Simulation summary

compound & space group & method & remark & ΔE_mix vs. Fm-3m Pb and Fm-3m Cd [meV/atom] \\
\hline
Cd3Pb & Pm-3m & MACE-MPA-0 (machine-learned potential) & doubtful: the cell and its end members may not have kept one structure & 44.61 \\